Compound, Symmetry, Functional, Surface energy per unit area [J/m²]
NaV3N4(01-13) slab, P-3m1, DFT (r2SCAN), 0.97